Calculated properties

orthorhombic Bi$_{4}$CaO$_{15}$Ti$_{4}$ was studied in r2SCAN, where its m$_{e}$*[001] equals 0.90 m₀ and its effective electron mass in the b direction equals 1.0 m₀.